First-principles data

We ran r²SCAN with spin–orbit coupling on FeNi9Ge2 [P4/mmm] and found that its Fe orbital moment for magnetization along the c axis is 0.050 μ_B and its orbital moment per Fe atom (M ∥ a) is 0.048 μ_B.

When FeNi7Rh2 [P-1] is calculated with r²SCAN with spin–orbit coupling, the local orbital moment on Fe with [−0.05 1 0.13] as the spin quantisation axis is 0.058 μ_B, the local orbital moment on Rh with [−0.05 1 0.13] as the spin quantisation axis is 0.043 μ_B, the local orbital moment on Fe with [1 0.30 0.04] as the spin quantisation axis is 0.057 μ_B and the local orbital moment on Rh with [1 0.30 0.04] as the spin quantisation axis is 0.048 μ_B.

We ran r²SCAN with spin–orbit coupling on Mn4Fe2P3 [Amm2] and found that its orbital moment per Fe atom (M ∥ a) is 0.056 μ_B and its Fe orbital moment for magnetization along the c axis is 0.056 μ_B.

When Rh2PtIn [I-4m2] is calculated with r²SCAN with spin–orbit coupling, the Pt orbital moment for magnetization along the c axis is 0.024 μ_B and the orbital moment per Pt atom (M ∥ a) is 0.029 μ_B.